Formula; System; Method; Remark; Result
bare Ge(100), with buckled dimers (p(2×2)); "band of the C-H stretch of CH3 bonded to N (the highest in wavenumber of 3 such; 3 modes per cell) at the reacting site after the step Hf(NMe2)4 → Hf(NMe2)3* + NMe2*, 1.3 nm² cell"; r2SCAN+rVV10; the product may have lower forms; "ν̃_harm of the band's lowest-wavenumber component 2968 cm^-1; position of the band's highest-lying mode in the harmonic approximation 2978 cm^-1"
α-cristobalite SiO₂(101) slab bearing 4.9 single silanols (≡Si-OH) per square nanometer of surface; "band of the O-H stretch of weakly hydrogen-bonded OH bonded to Si (the higher in wavenumber of 2 such; 2 modes per cell) at the reacting site before the step Sn-O-H* + HfCl4 → Sn-O-HfCl3* + HCl (earlier: SnCl4 binds at O-H and loses Cl as HCl, then H2O replaces the grafted group's Cl with OH, releasing HCl (three times)), A_cell = 1.6 nm²"; r2SCAN+rVV10; such values missed their lab check in r2SCAN+rVV10; "ν̃_harm of the band's lowest-wavenumber component 3749 cm^-1; position of the band's highest-lying mode in the harmonic approximation 3779 cm^-1; harmonic IR band position for out-of-plane polarization 3752 cm^-1; harmonic vibrational wavenumber for polarisation in the surface plane 3764 cm^-1"
hydroxylated (001) surface of monoclinic ZrO₂ with 7.5 bridging OH groups per nm²; band of the umbrella of CH3 bonded to Si (3 modes per cell) at the reacting site after the step O-H* + SiMe3(NMe2) → O-SiMe3* + HNMe2, A_cell = 1.1 nm²; r2SCAN+rVV10; "such values missed their lab check in r2SCAN+rVV10; the product may have lower forms"; "ν̃_harm of the band's lowest-wavenumber component 1250 cm^-1; position of the band's highest-lying mode in the harmonic approximation 1264 cm^-1; harmonic IR band position for out-of-plane polarization 1264 cm^-1; harmonic vibrational wavenumber for polarisation in the surface plane 1253 cm^-1"
clean W(110) surface; "band of the scissor of CH2 bonded to C and Ru (mixed with the C-C stretch of CH2 bonded to C and Ru; 2 modes per cell) at the reacting site after the step Ru(dmbd)(CO)3 → Ru(dmbd)(CO)2* + CO* (dmbd = 2,3-dimethylbutadiene), A_cell = 1.1 nm²"; r2SCAN+rVV10; "such values missed their lab check in r2SCAN+rVV10; the product may have lower forms"; "ν̃_harm of the band's lowest-wavenumber component 1503 cm^-1; position of the band's highest-lying mode in the harmonic approximation 1509 cm^-1"
β-Si₃N₄(0001) surface terminated with 6.0 NH₂ and 6.0 NH per nm²; "band of the C-H stretch of CH bonded to two C and Ru (the higher in wavenumber of 2 such; 2 modes per cell) at the reacting site after the step Ru(chd)(CO)3 → Ru(chd)(CO)2* + CO (chd = 1,3-cyclohexadiene), A_cell = 1.5 nm²"; r2SCAN+rVV10; "such values missed their lab check in r2SCAN+rVV10; the product may have lower forms"; "ν̃_harm of the band's lowest-wavenumber component 3155 cm^-1; position of the band's highest-lying mode in the harmonic approximation 3170 cm^-1"
amorphous InGaZnO₄ surface carrying 6.9 × 10¹⁴ OH/cm²; band of the antisymmetric deformation of CH3 bonded to C (6 modes per cell) at the reacting site before the step O-H* + O-SiH2(NHtBu)* → (O)2SiH2* + tBuNH2 (earlier: SiH2(NHtBu)2 binds at O-H and loses NHtBu as tBuNH2), A_cell = 1.2 nm²; r2SCAN+rVV10; "such values missed their lab check in r2SCAN+rVV10; one small patch, and a learned potential made the glass"; "ν̃_harm of the band's lowest-wavenumber component 1461 cm^-1; position of the band's highest-lying mode in the harmonic approximation 1505 cm^-1; harmonic IR band position for out-of-plane polarization 1499 cm^-1; harmonic vibrational wavenumber for polarisation in the surface plane 1485 cm^-1"
pristine (010) face of beta-Ga₂O₃; band of the umbrella of CH3 bonded to Si (3 modes per cell) at the reacting site after the step SiMe3(NMe2) → SiMe3* + NMe2*, A_cell = 1.4 nm²; r2SCAN+rVV10; "such values missed their lab check in r2SCAN+rVV10; the product may have lower forms"; "ν̃_harm of the band's lowest-wavenumber component 1257 cm^-1; position of the band's highest-lying mode in the harmonic approximation 1276 cm^-1; harmonic IR band position for out-of-plane polarization 1270 cm^-1; harmonic vibrational wavenumber for polarisation in the surface plane 1263 cm^-1"
Ru(0001) covered by a quarter monolayer of hcp-hollow O in a (2×2) structure; band of the C-H stretch of CH bonded to two C and Ru (10 modes per cell) at the reacting site after the step RuCp2 → Ru(C5H5)* + C5H5*, A_cell = 1.0 nm²; r2SCAN+rVV10; "such values missed their lab check in r2SCAN+rVV10; the product may have lower forms"; "ν̃_harm of the band's lowest-wavenumber component 3153 cm^-1; position of the band's highest-lying mode in the harmonic approximation 3246 cm^-1"
(OH + H)/Si(100)-(2×1) with one pair on every dimer and all pairs oriented alike along the row; band of the Si-O stretch of OH bonded to Si (2 modes per cell) at the reacting site before the step O-H* + O-MoO2Cl* → (O)2MoO2* + HCl (earlier: MoO2Cl2 binds at O-H and loses Cl as HCl), A_cell = 1.2 nm²; r2SCAN+rVV10; -; "ν̃_harm of the band's lowest-wavenumber component 809 cm^-1; position of the band's highest-lying mode in the harmonic approximation 836 cm^-1"
(NH₂ + H)/AlN(101̄0) at full coverage (one NH₂ atop each surface Al, one H atop each surface N); "band of the scissor of NH2 bonded to Al (the lower in wavenumber of 2 such; 2 modes per cell) at the reacting site after the step N-H* + N-Hf(NH2)3* → (N)2Hf(NH2)2* + NH3 (earlier: HfCl4 binds at N-H and loses Cl as HCl, then NH3 replaces the grafted group's Cl with NH2, releasing HCl (three times)), A_cell = 0.9 nm²"; r2SCAN+rVV10; the product may have lower forms; "ν̃_harm of the band's lowest-wavenumber component 1500 cm^-1; position of the band's highest-lying mode in the harmonic approximation 1506 cm^-1"
clean Ta(110) surface; "band of the bend of CH bonded to two C and two Ta (mixed with the bend of CH bonded to two C and Ta; C-C stretch of CH bonded to two C and Ta; the 4th highest in wavenumber of 9 such; 2 modes per cell) at the reacting site after the step RuCp2 → Ru(C5H5)* + C5H5*, A_cell = 1.2 nm²"; r2SCAN+rVV10; "such values missed their lab check in r2SCAN+rVV10; the product may have lower forms"; "ν̃_harm of the band's lowest-wavenumber component 1011 cm^-1; position of the band's highest-lying mode in the harmonic approximation 1045 cm^-1"
clean Si0.5Ge0.5(001)-2×1; band of the antisymmetric deformation of SiH3 bonded to Si (2 modes per cell) at the reacting site after the step Si2H6(g) → Si2H5* + H* (at the two atoms of one dimer (bare Si and bare Si)), 2.5 nm² cell; r2SCAN+rVV10; the product may have lower forms; "ν̃_harm of the band's lowest-wavenumber component 930 cm^-1; position of the band's highest-lying mode in the harmonic approximation 935 cm^-1"
4H-SiC(0001):OH (1 OH per top Si); "band of the antisymmetric deformation of CH3 bonded to N (mixed with the umbrella of CH3 bonded to N; 12 modes per cell) at the reacting site after the step O-H* + Hf(NMe2)4 → O-Hf(NMe2)3* + HNMe2, A_cell = 1.0 nm²"; r2SCAN+rVV10; "an idealized termination; the product may have lower forms"; "ν̃_harm of the band's lowest-wavenumber component 1446 cm^-1; position of the band's highest-lying mode in the harmonic approximation 1513 cm^-1"
hydroxylated (0001) surface of α-Al₂O₃ at a bridging OH coverage of 15.3 nm⁻²; "band of the bend of OH bonded to two Al and Ru (mixed with the bend of OH bonded to two Al; the 3rd highest in wavenumber of 3 such; 2 modes per cell) at the reacting site after the step O-H* + RuCp2 → O-Ru(C5H5)* + CpH, A_cell = 1.4 nm²"; r2SCAN+rVV10; "such values missed their lab check in r2SCAN+rVV10; the product may have lower forms"; "ν̃_harm of the band's lowest-wavenumber component 882 cm^-1; position of the band's highest-lying mode in the harmonic approximation 899 cm^-1; harmonic IR band position for out-of-plane polarization 897 cm^-1; harmonic vibrational wavenumber for polarisation in the surface plane 883 cm^-1"
GaAs(110), with one OH on each top Ga and one H on each top As; band of the Ga-O stretch of OH bonded to Ga (6 modes per cell), 1.4 nm² cell; r2SCAN+rVV10; -; "ν̃_harm of the band's lowest-wavenumber component 618 cm^-1; position of the band's highest-lying mode in the harmonic approximation 632 cm^-1"
bare Cu(100); band of the umbrella of CH3 bonded to Si (3 modes per cell) at the reacting site after the step SiMe3(NMe2) → SiMe3* + NMe2*, 1.0 nm² cell; r2SCAN+rVV10; "such values missed their lab check in r2SCAN+rVV10; the product may have lower forms"; "ν̃_harm of the band's lowest-wavenumber component 1233 cm^-1; position of the band's highest-lying mode in the harmonic approximation 1254 cm^-1"
clean Ir(111) surface; band of the antisymmetric C-H stretch of CH3 bonded to C (4 modes per cell) at the reacting site before the step ZnEt* → Zn* + Et* (earlier: ZnEt2 dissociates at its bond to Et), A_cell = 1.0 nm²; r2SCAN+rVV10; "such values missed their lab check in r2SCAN+rVV10; noisy force constants"; "ν̃_harm of the band's lowest-wavenumber component 3006 cm^-1; position of the band's highest-lying mode in the harmonic approximation 3054 cm^-1"